Simulation summary

With r2SCAN, we obtain for orthorhombic Pd<sub>8</sub>In<sub>2</sub>Se (Immm) a calculated VBM–CBM gap of 0.00 eV.
With r2SCAN, we obtain for tetragonal La<sub>2</sub>MgNi<sub>3</sub>As<sub>4</sub> (P-4m2) a calculated VBM–CBM gap of 0.00 eV.
Calculations on triclinic C<sub>18</sub>H<sub>16</sub>Cl<sub>2</sub>N<sub>4</sub>Pd (P-1) with HSE06 yield a calculated VBM–CBM gap of 4.08 eV.
Calculations on orthorhombic Pr<sub>2</sub>GaSbO<sub>7</sub> (Imma) with HSE06 (remark: 4f levels left out) yield a calculated VBM–CBM gap of 3.92 eV.
Calculations on triclinic SrGe<sub>2</sub>O<sub>5</sub> (P-1) with r2SCAN yield a calculated VBM–CBM gap of 3.21 eV.
Calculations on tetragonal MnIr<sub>4</sub>CuGa<sub>2</sub> (P4/mmm) with r2SCAN yield a calculated VBM–CBM gap of 0.00 eV.
With r2SCAN, we obtain for tetragonal UPdPt<sub>6</sub> (P4/mmm) a calculated VBM–CBM gap of 0.00 eV.
With r2SCAN+rVV10, we obtain for orthorhombic NaTl<sub>2</sub>F<sub>3</sub> (Immm) a calculated VBM–CBM gap of 2.07 eV.